DFT results

| Crystal | Space group | Case | Functional | Remark | Surface energy γ [J m-2] |
|---|---|---|---|---|---|
| LiGaGe2Si5As2 | P3m1 | (0001) surface | r2SCAN+rVV10 | - | 0.29 |
| Li2Ti3Pd2AuIn2Al | I-4m2 | (112) surface | r²SCAN | - | 1.51 |
| intermetallic Cs2Au2Cd(011) surface | Immm | - | r2SCAN+rVV10 | - | 0.28 |
| Hg4Se3S | Pmn21 | (210) surface | r2SCAN+rVV10 | perhaps lowered by a distortion | 0.27 |
| KBeP3O9 | P212121 | (001) surface | r2SCAN+rVV10 | - | 0.54 |
| tantalum nitride Ta5N6 | P63/mcm | (11-23) slab | r²SCAN | - | 2.22 |
| Nb12RhGe3 | Fm-3 | (110) surface | r²SCAN | - | 2.25 |
| 4H-indium monoantimonide(10-10) surface | - | - | r²SCAN | - | 0.49 |
| Na2CdSnS4 | Pmn21 | (010) surface | r2SCAN+rVV10 | - | 0.30 |
| barium bismuth oxide Ba3Bi4O12 | Im-3m | (100) slab | r2SCAN+rVV10 | - | 0.89 |
| Ga2GeP4Zn(100) surface | I-4 | - | r²SCAN | - | 1.04 |
| half-Heusler HfNiSn | F-43m | (110) surface, no spin | r²SCAN | - | 2.11 |
| Bi3LaNb2O11PbTe(102) surface | C2/m | - | r²SCAN | - | 0.73 |
| irarsite (AsIrS) | P213 | (201) slab | r2SCAN+rVV10 | - | 2.13 |
| AsBi2Cs3O12V2(021) surface | C2/c | - | GGA-PBEsol | - | 0.36 |
| ClFO3(10-10) surface | R3m | - | r2SCAN+rVV10 | - | 0.08 |
| tribarium silicate(100) surface | I4/mcm | - | r²SCAN | - | 0.78 |
| ferrous tungstate(001) surface | P2/c | - | r²SCAN | - | 0.58 |
| aluminum silicide Al3Si2 | R-3m | (01-18) slab | r²SCAN | - | 0.79 |
| magnesium beryllium nitride Mg2BeN2 | R-3m | (0001) slab | r²SCAN | - | 1.06 |
| lead bismuth oxide PbBi6O12 | P-1 | (-111) slab | r²SCAN | - | 0.16 |
| intermetallic Th2Zn17(01-11) surface | R-3m | - | r²SCAN | - | 1.29 |
| Li3InBi2 | I-42d | (213) surface | r2SCAN+rVV10 | - | 0.52 |
| Ca3YO4 | I4/mmm | (001) surface | GGA-PBEsol | - | 0.73 |
| O6PtTeZn(100) surface | P42nm | - | r²SCAN | - | 1.47 |
| zinc chromium nitride Zn3CrN4 | Pmn21 | (120) slab, no spin | r²SCAN | - | 1.13 |
| intermetallic NiBe3(111) surface | Pm-3m | no spin | r²SCAN | - | 2.10 |
| AsBa2MgP(011) surface | Cmc21 | - | r2SCAN+rVV10 | - | 0.71 |
| gallium aluminum oxide Ga9Al3O17 | R3m | (11-20) slab | r²SCAN | - | 1.43 |
| spinel MgO4Rh2(100) surface | - | - | r2SCAN+rVV10 | may be polar | 2.14 |
| Ge3SiO8 | Immm | (010) surface | r²SCAN | - | 1.16 |
| Ca2LiOSb(101) surface | P4/mmm | - | r2SCAN+rVV10 | may be polar | 1.58 |